[r2SCAN+rVV10 shifted to the HSE06 gap] Ba₅CaTe₆ (C2/m): long-wavelength limit of the optical refractive index n∞ = 2.35, electronic dielectric constant = 5.52, index of refraction n for 589 nm light = 2.56, birefringence in the long-wavelength limit = 0.002, birefringence value (Δn) at λ = 589 nm = 0.003, photon energy at which the direct absorption coefficient reaches 1 μm⁻¹ = 2.71 eV